Calculated properties

formula  symmetry  theory  largest local spin magnetic moment μ_spin [μ_B]
NiB2C2  Pnnm  PBE  0.000
Ti2Fe4O9  Cc  PBE+U  4.270